amorphous InGaZnO4, O atom (bonded to 2 In and 1 Ga; 3.79 Å from the defect) at an O vacancy holding two H (charge +2; as one H on metal and a hydroxyl; the missing O was bonded to 3 In; nearest metals In at 2.0 Å, In at 2.1 Å, In at 2.3 Å, Zn at 3.1 Å and In at 3.2 Å) by r2SCAN (remark: such values missed their lab check; a learned potential made the glass) => nuclear quadrupole coupling constant C_Q of ¹⁷O 5.89 MHz, electric field gradient asymmetry parameter 0.36